formula; system; theory; remark; result
regular Si-Si bond with added F near the interface of Si₄O₅N₂ on Si(001); a-Si₄O₅N₂ side of interface 2, d = 0.1 Å; DFT-r2SCAN; "one site in one model; the defect moves or rebonds away from this site; includes a wider rearrangement of the stack; its depth differs with its charge; the same calculation in HSE06 missed its lab check"; transition level above valence band of Si (0/-1) 0.47 eV
4H-SiC; chlorine–fluorine defect pair (Cl_C–Fᵢ), 4H polytype, charge -1, spin 1/2, on the hexagonal site of C, about C1 symmetry, nucleus: C with 4 Si at 1.84 to 1.89 Å, 1.84 Å from the atom with the most spin; PBEsol on HSE06 geometries; -; "isotropic ¹³C hyperfine coupling a 17.6 MHz; axial ¹³C hyperfine coupling b (A∥ = a + 2b) 2.04 MHz; net spin on the atom (in its Voronoi cell) 0.026 electrons"